{"formula": "Au2Sn3", "sg": "P63/mmc", "case": "(0001) surface, 13.1 Å film", "xc": "HSE06 hybrid DFT", "calculated band gap Eg [eV]": 0.00}
{"formula": "Ge2SnTe4", "sg": "P-1", "case": "antimony replacing germanium, sublattice concentration 1/10", "xc": "r2SCAN meta-GGA", "density of states within about 0.4 eV of the Fermi energy [states/eV per atom]": 0.379}
{"formula": "AlHf2N", "sg": "R-3m", "xc": "DFT (PBEsol)", "lowest optical-branch frequency at the BZ center (negative for an imaginary mode) [cm-1]": 105.0}
{"formula": "Zn3Cu2Au3", "sg": "P-62m", "case": "(10-10)-oriented surface, d_slab = 6.0 Å", "xc": "r2SCAN meta-GGA", "work function [eV]": 4.54}
{"formula": "Hf4N5", "sg": "I4/m", "xc": "DFT-LDA", "remark": "doubtful: it includes the strain energy of another functional's geometry", "E_form [eV per atom]": -2.28}
{"formula": "HgCaI2", "sg": "R-3m", "xc": "WC", "remark": "doubtful: it relaxed to a cell whose proportions differ from the given one's by over 8%", "elastic stiffness constant C13 [GPa]": 5.80, "elastic stiffness constant C33 [GPa]": 15.09, "elastic stiffness constant C44 [GPa]": 6.74, "polycrystalline Poisson's ratio ν (Hill average)": 0.229, "longitudinal wave velocity of the polycrystalline aggregate [km/s]": 1.854, "polycrystalline transverse sound velocity [km/s]": 1.099}
{"formula": "UBN", "sg": "Cmcm", "case": "(100)-oriented surface, d_slab = 5.3 Å", "xc": "HSE06 hybrid DFT", "work function [eV]": 3.32}
{"formula": "ZnSn4", "sg": "Ccce", "xc": "PET-OMat-S (machine-learned potential)", "cell volume per atom [Å³ per atom]": 25.9}
{"formula": "Pd3V", "sg": "Pm-3m", "case": "cadmium replacing vanadium, sublattice concentration 1/8", "xc": "HISS", "remark": "doubtful", "total magnetic moment per cell [μ_B]": 21.32}
{"formula": "BiTaO4", "sg": "Pnc2", "case": "Sn substituting for Bi, 1 in 4", "xc": "HSE06 hybrid DFT", "ΔE_sub [eV]": 0.48}
{"formula": "Ga4InCuO8", "sg": "F-43m", "case": "neutral antisite copper on the gallium sublattice, 28-site supercell", "xc": "DFT (PBEsol)", "density of states within about 0.4 eV of the Fermi energy [states/eV per atom]": 0.330, "spin polarisation near the Fermi level [%]": -45.97, "total magnetic moment per cell [μ_B]": 2.014, "maximum local spin moment [μ_B]": 0.645}
{"formula": "GaZr2", "sg": "P63/mmc", "case": "(10-10)-oriented surface, d_slab = 12.5 Å", "xc": "HSE06 hybrid DFT", "work function [eV]": 3.72}
{"formula": "PtIr2Fe", "case": "(100) thin film, approximately 8 Å thick, with Mn on the outermost Fe sites", "xc": "HSE06 hybrid DFT", "calculated band gap Eg [eV]": 0.00}
{"formula": "Rh8Ir7CoTi8", "sg": "P2", "xc": "r2SCAN meta-GGA", "density of states within about 0.4 eV of the Fermi energy [states/eV per atom]": 0.665}
{"formula": "fluorite-type Sn2Pt", "case": "(110)-oriented surface, d_slab = 9.1 Å", "xc": "r2SCAN meta-GGA", "density of states within about 0.2 eV of the Fermi energy [states/eV per atom]": 0.298}
{"formula": "IrScY", "sg": "P-62m", "case": "(10-10)-oriented surface, d_slab = 18.3 Å", "xc": "r²SCAN+SOC", "work function [eV]": 2.92}
{"formula": "Ga3AuBa2Ge4", "sg": "P-4m2", "xc": "rMS-RPBEl", "density of states within about 0.4 eV of the Fermi energy [states/eV per atom]": 0.340}
{"formula": "NbAuS3", "sg": "P21/m", "xc": "HSE06+D3", "calculated band gap Eg [eV]": 0.64}
{"formula": "Y2PdGa7", "sg": "P4mm", "case": "neutral Ga vacancy (site 1 of 5), 30-atom cell, from the pure elements", "xc": "r2SCAN meta-GGA", "formation energy E_f [eV]": 1.02}
{"formula": "Ga2Mn", "sg": "P4/mmm", "case": "molybdenum replacing manganese, doped with 12.5% molybdenum", "xc": "PBEsol+DMFT", "largest persistent d-electron local moment in the paramagnet [μ_B]": 2.130, "maximum equal-time d-shell moment [μ_B]": 2.689}
{"formula": "Cr4AgZnS8", "sg": "I-4m2", "case": "neutral Cr-on-S antisite (next to 3 Cr and 1 Zn), 28-atom cell", "xc": "PBEsol+DMFT", "largest persistent d-electron local moment in the paramagnet [μ_B]": 4.302, "maximum equal-time d-shell moment [μ_B]": 4.390}
{"formula": "IrCa4O6", "sg": "R-3c", "case": "cadmium replacing iridium, sublattice concentration 1/4", "xc": "r2SCAN meta-GGA", "ΔE_sub [eV]": 0.72}
{"formula": "Pd2Ca3", "sg": "R-3", "case": "neutral antisite calcium on the palladium sublattice, 30-site supercell", "xc": "r2SCAN meta-GGA", "average outward relaxation of the first-neighbor shell around the defect [Å]": 0.233, "maximum host-atom displacement Δr_max [Å]": 0.505}
{"formula": "AlAgGeO4", "sg": "I-4", "case": "lead replacing aluminum, sublattice concentration 1/5", "xc": "HSE06 hybrid DFT", "calculated widest gap in the density of states around EF [eV]": 1.488, "calculated E_gap (HOMO-LUMO) [eV]": 0.914, "total magnetic moment per cell [μ_B]": 1, "maximum local spin moment [μ_B]": 0.200}